According to r2SCAN+rVV10, Ba2OBr2 (Ibam) has a formation energy from the elements of -2.7 eV/atom.
At the HSE06 level, FeOsO4 (Cmmm) shows a HSE06 band gap of 0.28 eV.